First-principles data

Crystal, Symmetry, System, Functional, Calculated widest gap near the Fermi level [eV], Calculated gap between filled and empty levels [eV]
Hf2ZrMoO8, Amm2, "Vac_O^{0} center (site 4 of 6), calculated in a cell of 24 atoms", WC, 1.456, 0.053
ordered CdSe0.5Te0.5, P1, "O_i^{0} center, calculated in a cell of 24 atoms", r2SCAN, 0.973, 0.973